Computed values

HISS gives C on O's site next to La on Hf's site in monoclinic HfO2 (P21/c) (on the O site with 3 Hf neighbours at a mean 2.08 Å, net spin 0 μB at charge +3 and 1 μB at charge +2) (remark: it has rearranged away from the named sites; the host also self-traps holes; such values missed their lab check) an emission width at 0 K (hole capture at charge +2) of 0.66 eV.
DD-r²SCAN gives Ti on Al's site next to interstitial H in wurtzite AlN (P63mc) (net spin 1 μB at charge +1 and 0 μB at charge 0, in a metastable form at charge 0) (remark: one charge is never the lowest (negative U); a lower electronic state was found; such values missed their lab check) an emission width at 0 K (hole capture at charge 0) of 0.55 eV.
HISS gives the magnesium-silicon pair (Mg_Si–Si_C) in 4H-carborundum (on the hexagonal site of Si and the quasi-cubic site of C, magnetic moment 1 μB at charge +1 and 0 μB at charge 0, metastable configuration at charge 0) (remark: it has rearranged away from the named sites; one charge is never the lowest (negative U); such values missed their lab check) an emission width at 0 K (electron capture at charge +1) of 0.40 eV and an emission width at 0 K (hole capture at charge 0) of 0.28 eV.
DFT (r2SCAN) gives germanium-site silver (Ag_Ge) in rutile germanium oxide (P42/mnm) (spin magnetic moments of 0 and 1 μB in charge states +1 and 0, respectively, metastable in charge state +1) (remark: such values missed their lab check) an emission width at 0 K (electron capture at charge +1) of 0.59 eV.
HISS predicts that Al on Zn's site next to a vacancy of In in InGaZnO4 (P2/m) (with its cations ordered, on the In site with 6 O neighbours at a mean 2.19 Å, net spin 1 μB at charge -1 and 0 μB at charge -2) (remark: such values missed their lab check) has an emission width at 0 K (electron capture at charge -1) of 0.53 eV.
HISS gives Re on Ti's site in rutile TiO2 (P42/mnm) (net spin 0 μB at charge +3 and 1 μB at charge +2) (remark: depends on the cell's size; the host also self-traps holes; such values missed their lab check) an emission width at 0 K (hole capture at charge +2) of 0.56 eV.
HISS gives the hafnium-vacancy pair (Hf_Ga–V_O) in β-gallia (on an Ga site with 6 O neighbours (mean 2.00 Å) and an O site with 4 Ga neighbours (mean 2.01 Å), total moment 1 μB at q = +2 and 0 μB at q = +1, metastable geometry at q = +2 and +1) (remark: one charge is never the lowest (negative U); the pair isn't bound at some charges; the host also self-traps holes; such values missed their lab check) an emission width at 0 K (hole capture at charge +1) of 0.52 eV.
hybrid DFT (HSE06) predicts that Bi on In's site in zinc-blende InP (F-43m) (net spin 0 μB at charge +2 and 1 μB at charge +1) (remark: such values missed their lab check) has an emission width at 0 K (electron capture at charge +2) of 0.18 eV.